At the MACE-MPA-0 (machine-learned potential) level, Ti2RuAl3 in #194 shows a lowest Γ-point phonon frequency excluding acoustic modes (imaginary reported as negative) of 47.04 cm⁻¹.
According to SevenNet-l3i5 (machine-learned potential), Ca2Fe2Ge2N in C2/m has a lowest Γ-point phonon frequency excluding acoustic modes (imaginary reported as negative) of 91.69 cm⁻¹.
According to DFT-PBEsol, BaTeSe2 in #15 has a lowest Γ-point phonon frequency excluding acoustic modes (imaginary reported as negative) of 49.00 cm⁻¹.
According to DFT-PBEsol, Ba2AuSe in Pmmn has a lowest Γ-point phonon frequency excluding acoustic modes (imaginary reported as negative) of 32.87 cm⁻¹.
At the PET-OMAD-S+D3(BJ) (machine-learned potential) level, In2Ga2Se3Te in #6 shows a lowest Γ-point phonon frequency excluding acoustic modes (imaginary reported as negative) of 22.01 cm⁻¹.
At the DFT-PBEsol level, RuNi4Al5 in #83 shows a lowest Γ-point phonon frequency excluding acoustic modes (imaginary reported as negative) of 131.3 cm⁻¹.
According to PET-OMat-S (machine-learned potential), Hf2N2Se in #194 has a lowest Γ-point phonon frequency excluding acoustic modes (imaginary reported as negative) of 52.13 cm⁻¹.
According to DFT-PBEsol, RuCuGa2 in #123 has a lowest Γ-point phonon frequency excluding acoustic modes (imaginary reported as negative) of 108.2 cm⁻¹.
At the DFT-PBEsol level, NbMo6 in #148 shows a lowest Γ-point phonon frequency excluding acoustic modes (imaginary reported as negative) of 168.3 cm⁻¹.
According to DFT-PBEsol, YZrGe in P4/nmm has a lowest Γ-point phonon frequency excluding acoustic modes (imaginary reported as negative) of 97.76 cm⁻¹.
At the PET-MAD-S 1.6 (machine-learned potential) level, Tl6SePo2 in #12 shows a lowest Γ-point phonon frequency excluding acoustic modes (imaginary reported as negative) of 12.43 cm⁻¹.
According to DFT-PBEsol, Ca3RhIn3Ge2 in #189 has a lowest Γ-point phonon frequency excluding acoustic modes (imaginary reported as negative) of 90.85 cm⁻¹.
According to EAM (force field), ordered Zr0.2Ti0.8 in #87 has a lowest Γ-point phonon frequency excluding acoustic modes (imaginary reported as negative) of 143.3 cm⁻¹.
At the DFT-PBEsol level, CaV2O6 in #15 shows a lowest Γ-point phonon frequency excluding acoustic modes (imaginary reported as negative) of 38.64 cm⁻¹.
According to EAM (force field), TiAgAl2 in #119 (remark: doubtful: it relaxed to a cell whose proportions differ from the given one's by over 8%) has a lowest Γ-point phonon frequency excluding acoustic modes (imaginary reported as negative) of 136.8 cm⁻¹.
According to DFT-PBEsol, LaAgInGa in #216 has a lowest Γ-point phonon frequency excluding acoustic modes (imaginary reported as negative) of 95.26 cm⁻¹.
At the DFT-PBEsol level, Sc2Ag3Ga2 in #65 shows a lowest Γ-point phonon frequency excluding acoustic modes (imaginary reported as negative) of 60.85 cm⁻¹.
At the DFT-PBEsol level, Fe8Co in #139 shows a lowest Γ-point phonon frequency excluding acoustic modes (imaginary reported as negative) of 154.0 cm⁻¹.
At the EAM (force field) level, MoCuAl4 in P4/mmm (remark: doubtful: it relaxed to a cell whose proportions differ from the given one's by over 8%) shows a lowest Γ-point phonon frequency excluding acoustic modes (imaginary reported as negative) of 76.68 cm⁻¹.
According to MACE-MPA-0 (machine-learned potential), MgLaIrSi2 in #119 has a lowest Γ-point phonon frequency excluding acoustic modes (imaginary reported as negative) of 91.72 cm⁻¹.
According to DFT-PBEsol, Au2Ag6Sb in #71 has a lowest Γ-point phonon frequency excluding acoustic modes (imaginary reported as negative) of 52.86 cm⁻¹.
According to MACE-MPA-0 (machine-learned potential), MgNi2P2 in #139 has a lowest Γ-point phonon frequency excluding acoustic modes (imaginary reported as negative) of 88.70 cm⁻¹.
At the DFT-PBEsol level, Ta3Ru4Al in P4/mmm shows a lowest Γ-point phonon frequency excluding acoustic modes (imaginary reported as negative) of 58.10 cm⁻¹.
At the DFT-PBEsol level, MgYGe in #139 shows a lowest Γ-point phonon frequency excluding acoustic modes (imaginary reported as negative) of 94.94 cm⁻¹.
At the DFT-PBEsol level, BaHfS3 in #167 shows a lowest Γ-point phonon frequency excluding acoustic modes (imaginary reported as negative) of -27.66 cm⁻¹.
At the rev-vdW-DF2 level, TaSe2H in #160 shows a lowest Γ-point phonon frequency excluding acoustic modes (imaginary reported as negative) of 152.6 cm⁻¹.
According to DFT-PBEsol, LaAg2Sn in #194 has a lowest Γ-point phonon frequency excluding acoustic modes (imaginary reported as negative) of 58.77 cm⁻¹.
At the DFT-PBEsol level, YLuS3 in #63 shows a lowest Γ-point phonon frequency excluding acoustic modes (imaginary reported as negative) of 52.73 cm⁻¹.
At the PET-MAD-S 1.6 (machine-learned potential) level, Li2TlAsI6 in #148 shows a lowest Γ-point phonon frequency excluding acoustic modes (imaginary reported as negative) of 25.09 cm⁻¹.
According to PET-MAD-S 1.6 (machine-learned potential), HfV6Sn6 in #191 has a lowest Γ-point phonon frequency excluding acoustic modes (imaginary reported as negative) of 61.98 cm⁻¹.
At the DFT-PBEsol level, Pd2P in #225 shows a lowest Γ-point phonon frequency excluding acoustic modes (imaginary reported as negative) of 163.9 cm⁻¹.
At the GAM level, AgIn2AsSe2 in #119 shows a lowest Γ-point phonon frequency excluding acoustic modes (imaginary reported as negative) of 39.10 cm⁻¹.